First-principles data

| compound | space group | method | result |
|---|---|---|---|
| GaAuYCa | P4mm | DFT (r2SCAN) | elastic stiffness C11 92.9 GPa; elastic stiffness C12 45.8 GPa; elastic stiffness C13 42.9 GPa; elastic stiffness C33 87.3 GPa; elastic stiffness C44 38.0 GPa; elastic stiffness C66 42.0 GPa |
| SrLaAgS3 | C2/m | r²SCAN+rVV10 | elastic stiffness C44 37.8 GPa; elastic stiffness C55 26.5 GPa; elastic stiffness C66 22.5 GPa; elastic stiffness C15 -0.9 GPa; elastic stiffness C25 -3.3 GPa; elastic stiffness C35 -4.4 GPa |
| RuMn₃Ta₂ | P6₃/mmc | DFT (r2SCAN) | elastic stiffness C11 304 GPa; elastic stiffness C12 97.8 GPa; elastic stiffness C13 107 GPa; elastic stiffness C33 375 GPa; elastic stiffness C44 115 GPa |
| SnNi₉Sb₂ | P4/mmm | DFT (r2SCAN) | elastic stiffness C11 277 GPa; elastic stiffness C12 142 GPa; elastic stiffness C13 144 GPa; elastic stiffness C33 276 GPa; elastic stiffness C44 88.3 GPa; elastic stiffness C66 87.9 GPa |
| VNbMnO₆ | Cm | r²SCAN+U | elastic stiffness C11 175 GPa; elastic stiffness C12 85.9 GPa; elastic stiffness C13 70.6 GPa; elastic stiffness C22 254 GPa; elastic stiffness C23 73.2 GPa; elastic stiffness C33 131 GPa |
| VGaIn₂O₆ | R3 | r²SCAN+U | elastic stiffness C15 -9.1 GPa |
| SrBi4Si3O13 | P63 | DFT (r2SCAN) | elastic stiffness C11 157 GPa; elastic stiffness C12 47.5 GPa; elastic stiffness C13 41.8 GPa; elastic stiffness C33 124 GPa; elastic stiffness C44 43.4 GPa |
| Cr₁₀BaS₁₆ | P1̄ | DFT (r2SCAN) | elastic stiffness C24 -3.5 GPa; elastic stiffness C25 0.1 GPa; elastic stiffness C26 0.2 GPa; elastic stiffness C34 -12.7 GPa; elastic stiffness C35 0.0 GPa; elastic stiffness C36 0.0 GPa |
| ZnAgSr₂F₈ | P1̄ | DFT (r2SCAN) | elastic stiffness C11 73.1 GPa; elastic stiffness C12 38.5 GPa; elastic stiffness C13 38.2 GPa; elastic stiffness C22 104 GPa; elastic stiffness C23 37.2 GPa; elastic stiffness C33 73.7 GPa |
| Pt₂PdCa₂ | Immm | DFT (r2SCAN) | elastic stiffness C11 194 GPa; elastic stiffness C12 99.3 GPa; elastic stiffness C13 39.9 GPa; elastic stiffness C22 199 GPa; elastic stiffness C23 56.5 GPa; elastic stiffness C33 134 GPa |
| ScY₃S₄ | Cmmm | DFT (r2SCAN) | elastic stiffness C11 165 GPa; elastic stiffness C12 30.1 GPa; elastic stiffness C13 107 GPa; elastic stiffness C22 244 GPa; elastic stiffness C23 30.1 GPa; elastic stiffness C33 164 GPa |
| C₁₀H₁₄N₂O₈P₂Zn₂ | P2₁/c | r²SCAN+rVV10 | elastic stiffness C46 2.5 GPa |
| Rh₂NdGe₂ | I4/mmm | DFT (r2SCAN) | elastic stiffness C11 220 GPa; elastic stiffness C12 106 GPa; elastic stiffness C13 94.8 GPa; elastic stiffness C33 191 GPa; elastic stiffness C44 80.0 GPa; elastic stiffness C66 99.9 GPa |
| Ir3ZnGa2 | P4/mmm | DFT (r2SCAN) | elastic stiffness C11 376 GPa; elastic stiffness C12 182 GPa; elastic stiffness C13 179 GPa; elastic stiffness C33 367 GPa; elastic stiffness C44 108 GPa; elastic stiffness C66 112 GPa |
| Al₂Ir | Cmcm | DFT (r2SCAN) | elastic stiffness C44 73.1 GPa; elastic stiffness C55 99.1 GPa; elastic stiffness C66 107 GPa |
| ordered LaGa₁.₅Al₂.₅ | Ibam | DFT (r2SCAN) | elastic stiffness C11 108 GPa; elastic stiffness C12 66.4 GPa; elastic stiffness C13 64.8 GPa; elastic stiffness C22 118 GPa; elastic stiffness C23 37.1 GPa; elastic stiffness C33 119 GPa |
| Al₂NiY₆ | P6̄2m | DFT (r2SCAN) | elastic stiffness C11 92.7 GPa; elastic stiffness C12 41.8 GPa; elastic stiffness C13 38.8 GPa; elastic stiffness C33 88.5 GPa; elastic stiffness C44 39.9 GPa |
| FeSi4P4 | P1 | DFT (r2SCAN) | elastic stiffness C11 225 GPa; elastic stiffness C12 57.8 GPa; elastic stiffness C13 77.0 GPa; elastic stiffness C22 258 GPa; elastic stiffness C23 41.9 GPa; elastic stiffness C33 243 GPa |
| V₂ScSr₃O₉ | P3̄m1 | r²SCAN+U | elastic stiffness C11 307 GPa; elastic stiffness C12 103 GPa; elastic stiffness C13 113 GPa; elastic stiffness C33 298 GPa; elastic stiffness C44 99.4 GPa; elastic stiffness C14 -1.3 GPa |
| CuYCaTeS₂ | Cmcm | DFT (r2SCAN) | elastic stiffness C11 137 GPa; elastic stiffness C12 27.7 GPa; elastic stiffness C13 11.5 GPa; elastic stiffness C22 67.0 GPa; elastic stiffness C23 23.7 GPa; elastic stiffness C33 88.5 GPa |
| WO₈P₂ | C2/m | r²SCAN+rVV10 | elastic stiffness C46 -12.7 GPa |
| PdSc₂Ge₃ | Cm | DFT (r2SCAN) | elastic stiffness C46 -21.2 GPa |
| Cr₅Mo | Cmmm | DFT (r2SCAN) | elastic stiffness C11 275 GPa; elastic stiffness C12 80.3 GPa; elastic stiffness C13 27.8 GPa; elastic stiffness C22 273 GPa; elastic stiffness C23 26.5 GPa; elastic stiffness C33 322 GPa |
| CsRe3O6F10 | P-1 | DFT (r2SCAN) | elastic stiffness C44 5.4 GPa; elastic stiffness C55 7.4 GPa; elastic stiffness C66 4.4 GPa; elastic stiffness C14 0.7 GPa; elastic stiffness C15 -1.3 GPa; elastic stiffness C16 1.5 GPa |